Simulation summary

Al(N(CH3)2)2(C5H5)_ads → Al(N(CH3)2)(C5H5)_ads + N(CH3)2_ads on the Al-terminated NiAl (100) surface by harmonic transition-state theory on r²SCAN+rVV10//rev-vdW-DF2 (remark: the same calculation in rev-vdW-DF2 missed its lab check on barriers; an adsorbate's ring lies on the surface, and has nearly left its metal) => log10 of the rate constant of the forward reaction in s⁻¹ at 200 °C 4.6, log10 of the rate constant of the forward reaction in s⁻¹ at 300 °C 6.1, log10 of the rate constant of the forward reaction in s⁻¹ at 400 °C 7.3, base-10 logarithm of the per-site reverse rate constant in s⁻¹ at 300 °C and unit coverages 4.0